DFT results

formula; symmetry; case; method; remark; result
In3GaTe2Se2; Pm; sheet, 1 layer; HSE06+D3; doubtful; CBM depth below vacuum 4.20 eV
ZnAlGaSiAs4; I-4, no. 82; -; SevenNet-0+D3(BJ) (machine-learned potential); -; "Hill shear modulus 24.19 GPa; VRH Young's modulus 64.80 GPa; highest phonon frequency at q = 0 for the cell used in the calculation 329.7 1/cm; mixing energy relative to ZnGa2SiAs4 and ZnAl2SiAs4 in the I-42m structure -2.110 meV/atom; Poisson's ratio from the Hill-averaged bulk and shear moduli 0.339; isotropic aggregate V_P 4.665 km/s"
TiZnGa; P-6m2; neutral Ga-on-Zn antisite, 36-atom cell; r²SCAN; -; "average outward displacement of the defect's nearest neighbors 0.038 Å; maximum displacement of a host atom from its unrelaxed position 0.049 Å"
Rh9BiP5; P1, no. 1; small pair separation; CHGNet 0.3.0 (machine-learned potential); doubtful: it relaxed to a cell whose proportions differ from the given one's by over 8%; pair binding energy (negative = bound) 0.175 eV